GaSiO₃ (space group P3̄1m)
functional: derived from HSE06 and from an estimate of the branch point (r2SCAN)
shifted branch point energy EBP above the conduction band edge: -2.586 eV

SrGeSe₂ (space group Pnma)
functional: derived from HSE06 and from an estimate of the branch point (r2SCAN+rVV10)
shifted branch point energy EBP above the conduction band edge: -1.033 eV

ordered Mg₀.₅Zn₀.₅S (space group Pna2₁)
functional: derived from HSE06 and from an estimate of the branch point (r2SCAN)
shifted branch point energy EBP above the conduction band edge: -1.718 eV

ZnGaPS (space group R3m)
functional: derived from HSE06 and from an estimate of the branch point (r2SCAN+rVV10)
shifted branch point energy EBP above the conduction band edge: -1.752 eV

AlGeTe₃ (space group P3̄1m)
functional: derived from HSE06 and from an estimate of the branch point (r2SCAN+rVV10)
shifted branch point energy EBP above the conduction band edge: -0.934 eV

In₃AsP₂ (space group Cc)
functional: derived from HSE06 and from an estimate of the branch point (r2SCAN+rVV10)
shifted branch point energy EBP above the conduction band edge: -0.434 eV

Ba6SbP3 (space group I-42d)
functional: derived from HSE06 and from an estimate of the branch point (r2SCAN+rVV10)
shifted branch point energy EBP above the conduction band edge: 0.071 eV

InAlN2 (space group Pna21)
functional: derived from HSE06 and from an estimate of the branch point (r2SCAN)
shifted branch point energy EBP above the conduction band edge: -0.315 eV

ZnAs (zinc monoarsenide) (space group Pbca)
functional: derived from HSE06 and from an estimate of the branch point (r2SCAN)
shifted branch point energy EBP above the conduction band edge: -0.877 eV

Ba2CaP2 (space group P21/c)
functional: derived from HSE06 and from an estimate of the branch point (r2SCAN+rVV10)
shifted branch point energy EBP above the conduction band edge: -1.017 eV

K2NiF4-type barium orthostannate
functional: derived from HSE06 and from an estimate of the branch point (r2SCAN)
shifted branch point energy EBP above the conduction band edge: -1.304 eV

Zn₂SiO₄ (zinc silicate) (space group Pbca)
functional: derived from HSE06 and from an estimate of the branch point (r2SCAN)
shifted branch point energy EBP above the conduction band edge: -0.685 eV